Simulation summary

Calculations on the band of the O-H stretch of OH bonded to Hf and Si (one mode per cell) at the reacting site before the step O-Hf(OMe)3* → O-HfH(OMe)2* + H2C=O (earlier: Hf(OMe)4 monomer binds at O-H and loses OMe as MeOH) on α-cristobalite SiO2(101) with 4.9 single silanols per nm² (1.6 nm² cell) with r2SCAN+rVV10 yield an average interatomic distance in the bonds that stretch of 0.969 Å and a longitudinal Cartesian force constant between the bonded atoms of 46.0 eV/Å².